First-principles data

Task: estimate the DFT (PBEsol) result for TiNi5Cu2 (I4/mmm) (remark: doubtful: the average over energy may be far from the value at the Fermi level itself, and can even change the other way).
Answer: density of states within about 0.2 eV of the Fermi level 0.701 states/eV per atom

Task: estimate the evGW0@r2SCAN result for trigonal Cs₂La₂TeSe₃ (P3m1).
Answer: calculated band gap 2.89 eV

Q: What does PET-OMAD-S (machine-learned potential) give for tetragonal Ba₄Ga (I4/m)?
A: The volume is 46.6 Å³/atom.

Task: estimate the DFT (r2SCAN) result for trigonal Li₇Au₂ (P3̄1m).
Answer: volume 17.1 Å³/atom